First-principles data

Rb2TiBr6 [Fm-3m], In substituting for Ti, 1 in 4 by GGA-PBEsol (remark: doubtful) → net spin magnetization integrated over the cell 0.483 Bohr magnetons, maximum spin magnetic moment on a single atom 0.037 Bohr magnetons